DFT results

Compound	Space group	System	Functional	Static εr	experiment
rhombohedral MgAl2S2Se2	R-3m	-	PBE+D3(BJ)	8.6	-
NaCl-type CaSe	-	-	r2SCAN	11.0	static permittivity 7.8
wurtzite AlN	P63mc	-1.5% uniaxial strain along [11-20]	PBEsol	8.5	unstrained AlN (P63mc): static permittivity 8.8 (at 10 GHz)
orthorhombic BaCl2	Pnma	(100)-plane biaxial strain: +1.5%, cell clamped out of plane	PBEsol	11.2	unstrained BaCl2 (Pnma): static permittivity 11.4 (293 K, anhydrous)
orthorhombic Al3PAs2	Imm2	-1.5% axial strain along [010] at fixed cross-section	PBEsol	11.1	-
trigonal lanthanum lutetium oxide (LaLuO3)	P3m1	-	PBE	23.6	LaLuO3 (perovskite, Pnma): static permittivity 22 (single crystal)
double perovskite Cs2NaInCl6	-	-1.6% isotropic strain within the (001) plane	PBEsol	8.1	-
monoclinic ordered W0.25Mo0.75S2	Cm	-	PBE+D3(BJ)	12.9	-
YGaN2	R-3m	-	r2SCAN	54.8	-
InGaAl2N4	P-42m	+2.25% shear strain between [110] and [001]	r²SCAN+D3(BJ)	9.4	-
rhombohedral BaAl2B2O7	R32	+1.5% isotropic strain within the (0001) plane	PBEsol	6.4	-
tetragonal BaO2	-	+1.6% isotropic strain within the (100) plane	PBEsol	17.2	unstrained BaO2 (C11, I4/mmm): static permittivity 10.7 (at 2 MHz)
SnGeSi2O8	Immm	+3% shear strain between [001] and [100]	PBEsol	14.4	-
hexagonal indium aluminum oxide (InAlO3)	P6_3/mmc	+0.5% [0001] uniaxial strain	PBEsol	10.4	-
trigonal ordered Ga0.25Al0.75N	P3m1	+1.6% axial strain along [0001] at fixed cross-section	PBEsol	9.2	-
moissanite-6H (SiC)	-	P63mc starting geometry (form 2)	PBE	10.5	static permittivity 10 (6H, 300 K)